Computed values

Fr2TlInF6 (space group #225)
functional: r²SCAN
r2SCAN-calculated gap in the absence of spin-orbit effects: 4.69 eV

Rh5Ir4 (space group #139)
functional: r²SCAN
remark: metallic, and in good metals electrons carry most of the heat
ratio of bulk to shear moduli (K/G): 1.65
longitudinal elastic wave velocity (vl): 5.87 km s⁻¹
transverse acoustic velocity: 3.40 km s⁻¹
Debye sound velocity vD: 3.77 km s⁻¹
θ_Debye: 466 K
minimal lattice thermal conductivity (k_min): 1.2 W/(m·K)

Li2Sc2IrPdSn2 (space group #115)
functional: r²SCAN
spectral reflectance R(λ) at 450 nm: 46 %
spectral reflectance R(λ) at 550 nm: 46 %
spectral reflectance R(λ) at 633 nm: 42 %
spectral reflectance R(λ) at 650 nm: 41 %

Li7NpS6 (space group #146)
functional: r²SCAN
hole effective mass in the ab plane: 4.2 mₑ
hole effective mass along the c axis: 19 mₑ